When AuZr$_2$Ge$_2$ (100) [No. 127] (film thickness 13.6 Å) is calculated with r2SCAN+SOC, the E$_{vac}$ − E$_F$ is 3.55 eV.
We ran r²SCAN on CrMo$_2$Nb$_3$C$_6$ [No. 12] and found that its magnetic moment is 0.11 μB per atom.
When Pd$_2$YSb [No. 194] is calculated with HSE03, the DOS near E$_F$ (about ±0.2 eV) is 0.491 states/eV per atom.
When a neutral Ta-on-vanadium antisite defect in W$_4$VTa [No. 123] (periodic cell with 24 atoms) is calculated with HSE06, the DOS near E$_F$ (about ±0.4 eV) is 0.400 states/eV per atom.
We ran r²SCAN on Ga incorporated on the Cd sublattice (site 1 of 8) in Cd$_4$S$_3$Se [No. 160] (sublattice concentration 1/24) and found that its calculated energy gap between occupied and unoccupied states is 0.000 eV.
We ran r²SCAN on CaSrSb (100) [No. 139] (film thickness 4.8 Å) and found that its calculated E$_{gap}$ is 0.41 eV.
When Ga$_2$PdMn (110) [No. 123] (film thickness 3.9 Å) is calculated with HSE06, the magnetic moment is 0.95 μB per atom.
We ran r²SCAN on the (100) surface of Co2Pd2Ni5 [C2/m] (20.5 Å film) and found that its calculated E$_{gap}$ is 0.00 eV.
When Zn$_2$Pt$_2$La (100) [No. 139] (film thickness 4.0 Å) is calculated with HISS, the calculated E$_{gap}$ is 0.00 eV.
We ran r²SCAN on a neutral vacancy on the Sc sublattice (next to 3 Pd, 4 Pt and 1 Rh) in PdPt$_2$RhSc$_4$ [No. 166] (periodic cell with 32 atoms) and found that its DOS near E$_F$ (about ±0.4 eV) is 0.539 states/eV per atom.
We ran r²SCAN on Al$_4$Rh$_3$ (0001) [No. 166] (film thickness 20.2 Å) and found that its calculated E$_{gap}$ is 0.00 eV.
We ran HSE06 on SnAg$_2$Se$_3$ [No. 43] and found that its calculated lowest direct band-gap energy E$_{dir}$ is 0.306 eV.
When Y incorporated on the Sc sublattice (site 2 of 2) in Ag$_5$Sc$_4$Mg [No. 123] (sublattice concentration 1/16) is calculated with PBEsol, the DOS near E$_F$ (about ±0.4 eV) is 0.862 states/eV per atom.
When Zn$_2$RuZr$_3$ (10$\bar{1}$0) [No. 164] (film thickness 15.9 Å) is calculated with vdW-DF-cx, the E$_{vac}$ − E$_F$ is 2.99 eV.
We ran mBEEF on Se incorporated on the As sublattice (site 2 of 2) in In$_4$P$_2$AsSb [No. 8] (sublattice concentration 1/6) (remark: doubtful: it includes the strain energy of another functional's geometry) and found that its substitution energy E$_{sub}$ is 0.17 eV.
When the (11-20) surface of Ga4AlN2P3 [R3m] (5.4 Å film) is calculated with HSE06, the calculated E$_{gap}$ is 1.62 eV.
When Zr incorporated on the Ti sublattice in CoFeVTi [No. 216] (sublattice concentration 1/8) is calculated with PBEsol, the DOS near E$_F$ (about ±0.4 eV) is 1.094 states/eV per atom, the spin polarization near the Fermi level is 36.29 %, the net spin magnetisation per cell is 13.92 μB and the highest spin moment of any atom is 1.024 μB.
We ran HSE06+D3 on InSbS [No. 6] and found that its volume per atom is 31.4 A^3/atom.
We ran HSE06 on GaCo$_3$Sc$_2$ (10$\bar{1}$0) [No. 194] (film thickness 8.6 Å) and found that its E$_{vac}$ − E$_F$ is 3.51 eV.
We ran r2SCAN+D3(BJ)-ATM+SOC on Pd9Al2Bi [P4/mmm] and found that its DOS near E$_F$ (about ±0.4 eV) is 0.548 states/eV per atom.
We ran N12 on Os incorporated on the Fe sublattice in FeW$_2$Ta$_3$ [No. 123] (sublattice concentration 1/4) (remark: doubtful: it includes the strain energy of another functional's geometry) and found that its substitution energy E$_{sub}$ is -0.70 eV.
We ran HSE06 on Mo$_8$NiCr$_7$B$_8$ [No. 8] and found that its DOS near E$_F$ (about ±0.4 eV) is 0.481 states/eV per atom.
We ran GAM on Zn substituting for Co in Sr2CoNbO6 [Fm-3m] (1 in 4) (remark: doubtful: the cells may be in different spin or electronic states, so their differences needn't come from the stated change) and found that its substitution energy E$_{sub}$ is -2.23 eV.
When HgMgS$_2$ (010) [No. 8] (film thickness 3.8 Å) is calculated with HISS, the calculated lowest direct band-gap energy E$_{dir}$ is 3.498 eV.
When SrAsP$_2$ [No. 2] is calculated with PET-OMAD-S (machine-learned potential), the volume per atom is 22.8 A^3/atom.
When Cl incorporated on the P sublattice (next to 3 Mn and 6 Rh) in RhMnP [No. 189] (sublattice concentration 1/9) is calculated with r²SCAN, the substitution energy E$_{sub}$ is 3.05 eV.
We ran PBEsol on the (100) surface of CoNi2Zn [I4/mmm] (3.5 Å film) and found that its magnetic moment is 0.65 μB per atom.
We ran r2SCAN+SOC on a neutral vacancy on the As sublattice (site 3 of 4) in In$_7$P$_2$As$_4$Sb [No. 1] (42-atom simulation cell, with respect to the elemental phases) (remark: doubtful: it includes the strain energy of another functional's geometry) and found that its formation energy is 2.90 eV.
When N incorporated on the O sublattice (6-fold site) in IrMgNa$_2$O$_4$ [No. 10] (sublattice concentration 1/16) is calculated with LDA, the DOS near E$_F$ (about ±0.4 eV) is 0.433 states/eV per atom, the spin polarization near the Fermi level is 2.22 %, the net spin magnetisation per cell is 2.138 μB and the highest spin moment of any atom is 0.595 μB.
We ran r²SCAN on Bi$_2$Ga$_2$Ni$_4$ZrHf$_3$ [No. 5] and found that its calculated E$_{gap}$ is 0.48 eV.
When Pd5Zn6 [C2/m] is calculated with r2SCAN+D3(BJ), the formation energy from the elements is -0.52 eV per atom.
When Cd$_2$RbCsP$_2$ [No. 164] is calculated with r2SCAN+D4+SOC, the volume per atom is 31.0 A^3/atom.